According to HSE06@PBE, neutral antisite Al on the Ga sublattice (4-fold site) in AlGa2InO6 [Cm] (cell size N_atoms = 30) has a calculated widest gap near the Fermi level of 3.332 eV and a calculated gap between filled and empty levels of 3.332 eV. According to HSE06@PBE, Se-site Te (next to 1 Bi and 2 Sb) in BiSbSe2I2 [Pmn21] (1 of 8 replaced) has a calculated widest gap near the Fermi level of 1.795 eV and a calculated gap between filled and empty levels of 1.795 eV. At the PBE level, Mg-site Au (4-fold site) in Sn3Mg2O8 [P63mc] (1 of 4 replaced) shows a calculated widest gap near the Fermi level of 0.620 eV and a calculated gap between filled and empty levels of 0.000 eV. According to PBE, Ti-site Sn in a sheet of Ti2Cl3Br3 (1 of 8 replaced) (remark: doubtful: the cells may differ in a second way, such as a distortion that only some of them made, so their differences needn't come from the stated change) has a calculated widest gap near the Fermi level of 1.008 eV. At the HSEsol level, Sb-site Sn (site 3 of 4) in a sheet of Sb4S3SeTe2 (1 of 16 replaced) shows a calculated widest gap near the Fermi level of 0.417 eV, a calculated gap between filled and empty levels of 0.409 eV and a largest spin moment on one atom of 0.176 μB. According to r2SCAN, AlGaInScO6 [R3] has a calculated widest gap near the Fermi level of 3.789 eV and a calculated gap between filled and empty levels of 3.789 eV. At the HSEsol level, neutral antisite P on the Al sublattice in AlInPSb [Pmm2] (cell size N_atoms = 32) (remark: doubtful: the step to a band edge, which was taken from another method's bands, may not hold here) shows a calculated widest gap near the Fermi level of 0.880 eV and a calculated gap between filled and empty levels of 0.880 eV. At the HSE06 level, a neutral O monovacancy (next to 2 Ti) in Ti2BiLiO6 [Pm] (cell size N_atoms = 30) (remark: doubtful) shows a calculated widest gap near the Fermi level of 2.282 eV.